{"compound": "BaHfS3", "space_group": "Cmmm", "system": "I substituting for S (6-fold site), 1 in 18", "method": "DFT-PBEsol", "ΔE_sub [eV]": 1.04}
{"compound": "VGa3", "space_group": "I4/mmm", "system": "Al substituting for Ga (site 2 of 2), 1 in 27", "method": "SevenNet-l3i5 (machine-learned potential)", "ΔE_sub [eV]": -0.44}
{"compound": "Al3Pt5", "space_group": "Pbam, no. 55", "system": "Ni replacing Al (Ni_Al) (next to 2 Al and 10 Pt), 1 in 12", "method": "DFT-HSE06", "ΔE_sub [eV]": 2.24}
{"compound": "Sc5Y3S8", "space_group": "R-3m, no. 166", "system": "In replacing Sc (In_Sc) (site 1 of 3), 1 in 10", "method": "DFT-r2SCAN", "ΔE_sub [eV]": 3.04}
{"compound": "ordered Zr0.5Ti0.5SeTe", "system": "Br replacing Te (Br_Te) (site 4 of 4) in a sheet, 1 in 12", "method": "PET-OMAD-S (machine-learned potential)", "ΔE_sub [eV]": -1.16}
{"compound": "CoCa2C", "space_group": "I-42d, no. 122", "system": "Ti replacing Ca (Ti_Ca), 1 in 12", "method": "MACE-MPA-0 (machine-learned potential)", "ΔE_sub [eV]": 0.53}
{"compound": "kesterite SnZnCu2S4", "system": "Cd replacing Sn (Cd_Sn), 1 in 4", "method": "DFT-r2SCAN", "ΔE_sub [eV]": 0.32}
{"compound": "IrLaSbO6", "space_group": "P312, no. 149", "system": "N replacing O (N_O), 1 in 18", "method": "DFT-PBEsol", "ΔE_sub [eV]": 3.20}
{"compound": "M'-YTaO4", "space_group": "P2/c", "system": "Mo substituting for Ta, 1 in 4", "method": "GAM", "remark": "doubtful: it includes the strain energy of another functional's geometry", "ΔE_sub [eV]": 3.50}
{"compound": "Ni4Co5Rh", "space_group": "P1, no. 1", "system": "Pd replacing Ni (Pd_Ni) (site 2 of 4), 1 in 12", "method": "DFT-HSE06", "remark": "doubtful: the cell isn't fully relaxed", "ΔE_sub [eV]": -0.17}
{"compound": "Ni2PtMo", "space_group": "Pnma, no. 62", "system": "Al replacing Pt (Al_Pt), 1 in 8", "method": "DFT-HSE06", "remark": "doubtful: it includes the strain energy of another functional's geometry", "ΔE_sub [eV]": 0.02}
{"compound": "Tl2KBr3", "space_group": "C2/m, no. 12", "system": "Cl replacing Br (Cl_Br) (site 2 of 2), 1 in 15", "method": "PET-OMat-S (machine-learned potential)", "ΔE_sub [eV]": -0.37}
{"compound": "wolframite-type InVO4", "space_group": "P2/c", "system": "Ti substituting for In, 1 in 4", "method": "GAM", "remark": "doubtful: it includes the strain energy of another functional's geometry", "ΔE_sub [eV]": -3.20}
{"compound": "CaGeO3 perovskite", "space_group": "Pnma, no. 62", "system": "Pd replacing Ca (Pd_Ca), 1 in 8", "method": "DFT-HSE06", "ΔE_sub [eV]": 7.51}
{"compound": "omega-WB2", "system": "Bi replacing W (Bi_W), 1 in 16", "method": "r2SCAN+SOC", "remark": "doubtful: it includes the strain energy of another functional's geometry", "ΔE_sub [eV]": 8.05}
{"compound": "ZnCu3", "space_group": "I4/mmm, no. 139", "system": "Cd replacing Zn (Cd_Zn), 1 in 9", "method": "DFT-PBEsol", "ΔE_sub [eV]": 0.65}
{"compound": "InZn2Sc3", "space_group": "P4/mmm, no. 123", "system": "Ti replacing Sc (Ti_Sc) (8-fold site), 1 in 12", "method": "PET-OMat-S (machine-learned potential)", "ΔE_sub [eV]": 0.59}
{"compound": "BiTi2", "space_group": "I4/mmm, no. 139", "system": "Pb replacing Bi (Pb_Bi), 1 in 10", "method": "DFT-r2SCAN", "ΔE_sub [eV]": 0.37}
{"compound": "Pd6BBi2", "space_group": "Fm-3m, no. 225", "system": "Sn replacing Bi (Sn_Bi), 1 in 8", "method": "DFT-PBEsol", "remark": "doubtful", "ΔE_sub [eV]": -0.92}
{"compound": "InAuHf", "space_group": "Cmcm, no. 63", "system": "Cu replacing Au (Cu_Au), 1 in 10", "method": "SOGGA11", "remark": "doubtful: it includes the strain energy of another functional's geometry", "ΔE_sub [eV]": 0.89}
{"compound": "hexagonal-diamond Ge", "space_group": "P63/mmc", "system": "Pt substituting for Ge, 1 in 36", "method": "PET-MAD-S 1.6 (machine-learned potential)", "ΔE_sub [eV]": 0.44}
{"compound": "SnSe5", "space_group": "C2/m, no. 12", "system": "Pb replacing Sn (Pb_Sn), 1 in 6", "method": "HSE06+D3(BJ)", "remark": "doubtful: it includes the strain energy of another functional's geometry", "ΔE_sub [eV]": 1.25}
{"compound": "chalcostibite CuSbS2", "system": "Ge replacing S (Ge_S) (3-fold site), 1 in 16", "method": "MACE-MPA-0+D3(BJ) (machine-learned potential)", "ΔE_sub [eV]": 1.59}
{"compound": "CoNi2AuN", "space_group": "P2/m", "system": "C substituting for N, 1 in 6", "method": "DFT-r2SCAN", "remark": "doubtful", "ΔE_sub [eV]": 0.73}
{"compound": "D022 Al3V", "system": "Ru replacing Al (Ru_Al) (site 2 of 2), 1 in 27", "method": "DFT-PBEsol", "ΔE_sub [eV]": 0.62}
{"compound": "Pd9Ca3B2Ge", "space_group": "P-3, no. 147", "system": "Cd replacing Ca (Cd_Ca) (12-fold site), 1 in 9", "method": "SOGGA", "remark": "doubtful: it includes the strain energy of another functional's geometry", "ΔE_sub [eV]": 0.94}
{"compound": "Ir2Ti3Ge3", "space_group": "P-62m, no. 189", "system": "Al replacing Ge (Al_Ge), 1 in 9", "method": "MACE-MPA-0 (machine-learned potential)", "ΔE_sub [eV]": -0.08}
{"compound": "ordered GeS0.2Se0.6Te0.2", "space_group": "R3m, no. 160", "system": "Ga replacing Ge (Ga_Ge) (next to 3 S), 1 in 20", "method": "PET-MAD-S 1.6 (machine-learned potential)", "ΔE_sub [eV]": -0.58}
{"compound": "B11 TiAu", "space_group": "P4/nmm", "system": "Ge substituting for Au, 1 in 16", "method": "PET-OMat-S (machine-learned potential)", "ΔE_sub [eV]": 0.36}
{"compound": "ZnLiRbO2", "space_group": "I-4m2, no. 119", "system": "Na replacing Li (Na_Li), 1 in 5", "method": "SG4", "remark": "doubtful: it includes the strain energy of another functional's geometry", "ΔE_sub [eV]": 1.67}
{"compound": "Cu3SrSi2", "space_group": "P6_3/mmc, no. 194", "system": "As replacing Si (As_Si), 1 in 12", "method": "WC", "remark": "doubtful: it includes the strain energy of another functional's geometry", "ΔE_sub [eV]": -0.25}
{"compound": "Co6CaAs4", "space_group": "P-6m2, no. 187", "system": "Fe replacing Co (Fe_Co) (11-fold site), 1 in 18", "method": "DFT-r2SCAN", "remark": "doubtful: the cells may be in different spin or electronic states, so their differences needn't come from the stated change", "ΔE_sub [eV]": -0.64}